Simulation summary

Calculations on Li₂SrSiTe₄ (space group #121) with the study of doping limits (r2SCAN, against HSE06's band edges) yield an EC − EF at the n-type doping limit of 0.325 eV and a Fermi-level limit for hole doping, measured upward from the top of the valence band of -0.21 eV.
With the study of doping limits (r2SCAN, against HSE06's band edges), we obtain for rock-salt lead(II) telluride an EC − EF at the n-type doping limit of 0.07 eV and a Fermi-level limit for hole doping, measured upward from the top of the valence band of -0.19 eV.
Calculations on AgZn₂InTe₄ (space group #121) with the study of doping limits (r2SCAN+rVV10, against HSE06's band edges) yield an EC − EF at the n-type doping limit of 0.56 eV, a Fermi-level limit for hole doping, measured upward from the top of the valence band of 0.25 eV and a larger of the n-type and p-type doping limits of 0.56 eV.
Calculations on AgAlSnS₄ (space group #82) with the study of doping limits (r2SCAN, against HSE06's band edges) yield an EC − EF at the n-type doping limit of 0.66 eV and a Fermi-level limit for hole doping, measured upward from the top of the valence band of 0.94 eV.
Calculations on Na₂PtS₂ (space group #36) with the study of doping limits (r2SCAN, against HSE06's band edges) yield an EC − EF at the n-type doping limit of 0.31 eV.
Calculations on Ba₂SrWO₆ (space group #12) with the study of doping limits (r2SCAN, against HSE06's band edges) yield an EC − EF at the n-type doping limit of -0.11 eV and a Fermi-level limit for hole doping, measured upward from the top of the valence band of 1.31 eV.
With the study of doping limits (r2SCAN+rVV10, against HSE06's band edges), we obtain for ZnIn4P4S (space group R3m) an EC − EF at the n-type doping limit of 0.19 eV and a Fermi-level limit for hole doping, measured upward from the top of the valence band of 0.27 eV.
Calculations on zinc-blende beryllium telluride with the study of doping limits (r2SCAN, against HSE06's band edges) yield an EC − EF at the n-type doping limit of 0.62 eV, a Fermi-level limit for hole doping, measured upward from the top of the valence band of -0.97 eV and a lower of the two doping limits, each measured into the gap from its band edge of -0.97 eV.
Calculations on AgZnGaTe₃ (space group #8) with the study of doping limits (r2SCAN, against HSE06's band edges) yield an EC − EF at the n-type doping limit of 0.33 eV, a Fermi-level limit for hole doping, measured upward from the top of the valence band of -0.21 eV and a larger of the n-type and p-type doping limits of 0.33 eV.
Calculations on SrAlSiN₃ (space group #4) with the study of doping limits (r2SCAN, against HSE06's band edges) yield an EC − EF at the n-type doping limit of 1.53 eV, a Fermi-level limit for hole doping, measured upward from the top of the valence band of 0.81 eV and a larger of the n-type and p-type doping limits of 1.53 eV.
Calculations on Ag₂Ga₂TeSe₃ (space group #5) with the study of doping limits (r2SCAN+rVV10, against HSE06's band edges) yield an EC − EF at the n-type doping limit of 0.45 eV and a Fermi-level limit for hole doping, measured upward from the top of the valence band of -0.03 eV.
With the study of doping limits (r2SCAN+rVV10, against HSE06's band edges), we obtain for ZnPSeS₂ (space group #12) an EC − EF at the n-type doping limit of 1.46 eV.
With the study of doping limits (r2SCAN, against HSE06's band edges), we obtain for langasite-type Ba₃Zn₃(TeO₆)(PO₄)₂ an EC − EF at the n-type doping limit of 1.35 eV.
Calculations on stannite silver zinc tin sulfide with the study of doping limits (r2SCAN, against HSE06's band edges) yield an EC − EF at the n-type doping limit of 0.22 eV, a Fermi-level limit for hole doping, measured upward from the top of the valence band of 0.07 eV and a larger of the n-type and p-type doping limits of 0.22 eV.
With the study of doping limits (r2SCAN+rVV10, against HSE06's band edges), we obtain for defect chalcopyrite CdAl₂Te₄ (space group #82) an EC − EF at the n-type doping limit of 0.55 eV, a Fermi-level limit for hole doping, measured upward from the top of the valence band of 0.45 eV and a lower of the two doping limits, each measured into the gap from its band edge of 0.45 eV.
With the study of doping limits (r2SCAN+rVV10, against HSE06's band edges), we obtain for In₂SiS₃ (space group #2) an EC − EF at the n-type doping limit of 1.05 eV.
With the study of doping limits (r2SCAN, against HSE06's band edges), we obtain for chalcopyrite BeSiAs₂ an EC − EF at the n-type doping limit of 0.17 eV, a Fermi-level limit for hole doping, measured upward from the top of the valence band of -0.37 eV and a lower of the two doping limits, each measured into the gap from its band edge of -0.37 eV.
Calculations on ordered In₀.₅Al₀.₅N (space group #33) with the study of doping limits (r2SCAN, against HSE06's band edges) yield an EC − EF at the n-type doping limit of -1.32 eV and a Fermi-level limit for hole doping, measured upward from the top of the valence band of 0.28 eV.
Calculations on InGeO3 (space group P-31m) with the study of doping limits (r2SCAN, against HSE06's band edges) yield an EC − EF at the n-type doping limit of -0.87 eV, a Fermi-level limit for hole doping, measured upward from the top of the valence band of 1.48 eV and a lower of the two doping limits, each measured into the gap from its band edge of -0.87 eV.
Calculations on SrAg₂GeSe₄ (space group #82) with the study of doping limits (r2SCAN, against HSE06's band edges) yield an EC − EF at the n-type doping limit of 0.95 eV.
With the study of doping limits (r2SCAN, against HSE06's band edges), we obtain for KYGeS4 (space group P21) an EC − EF at the n-type doping limit of 0.997 eV.
With the study of doping limits (r2SCAN+rVV10, against HSE06's band edges), we obtain for CaAl2O4 (space group P21/m) an EC − EF at the n-type doping limit of 1.19 eV and a Fermi-level limit for hole doping, measured upward from the top of the valence band of 0.67 eV.
With the study of doping limits (r2SCAN+rVV10, against HSE06's band edges), we obtain for Na₃SiTe₃ (space group #14) an EC − EF at the n-type doping limit of 0.978 eV and a Fermi-level limit for hole doping, measured upward from the top of the valence band of 0.56 eV.
With the study of doping limits (r2SCAN+rVV10, against HSE06's band edges), we obtain for As₂Te₂Se (space group #166) an EC − EF at the n-type doping limit of 0.35 eV and a Fermi-level limit for hole doping, measured upward from the top of the valence band of -0.09 eV.
Calculations on Hf₂(CN₂)N₂ (space group #164) with the study of doping limits (r2SCAN+rVV10, against HSE06's band edges) yield an EC − EF at the n-type doping limit of 0.70 eV, a Fermi-level limit for hole doping, measured upward from the top of the valence band of 0.61 eV and a larger of the n-type and p-type doping limits of 0.70 eV.
With the study of doping limits (r2SCAN+rVV10, against HSE06's band edges), we obtain for ordered CdSe₀.₂₅S₀.₇₅ (space group #31) an EC − EF at the n-type doping limit of -0.82 eV, a Fermi-level limit for hole doping, measured upward from the top of the valence band of -0.06 eV and a lower of the two doping limits, each measured into the gap from its band edge of -0.82 eV.
With the study of doping limits (r2SCAN+rVV10, against HSE06's band edges), we obtain for Hg₂GeSe₄ (space group #82) an EC − EF at the n-type doping limit of -0.34 eV, a Fermi-level limit for hole doping, measured upward from the top of the valence band of 0.31 eV and a lower of the two doping limits, each measured into the gap from its band edge of -0.34 eV.
With the study of doping limits (r2SCAN, against HSE06's band edges), we obtain for La₃BiO₇ (space group #63) an EC − EF at the n-type doping limit of 0.53 eV and a Fermi-level limit for hole doping, measured upward from the top of the valence band of 1.09 eV.
With the study of doping limits (r2SCAN+rVV10, against HSE06's band edges), we obtain for zinc-blende boron phosphide (space group #216) an EC − EF at the n-type doping limit of -1.00 eV and a Fermi-level limit for hole doping, measured upward from the top of the valence band of -0.96 eV.
With the study of doping limits (r2SCAN, against HSE06's band edges), we obtain for AgIn2AsSe2 (space group I-4m2) an EC − EF at the n-type doping limit of -0.56 eV, a Fermi-level limit for hole doping, measured upward from the top of the valence band of 0.38 eV and a larger of the n-type and p-type doping limits of 0.38 eV.
Calculations on Cs₂Ga₂As₂O (space group #12) with the study of doping limits (r2SCAN+rVV10, against HSE06's band edges) yield an EC − EF at the n-type doping limit of -0.59 eV and a Fermi-level limit for hole doping, measured upward from the top of the valence band of -0.17 eV.
With the study of doping limits (r2SCAN, against HSE06's band edges), we obtain for Ca₉Pb₃O₂ (space group #164) an EC − EF at the n-type doping limit of -0.16 eV and a Fermi-level limit for hole doping, measured upward from the top of the valence band of -0.41 eV.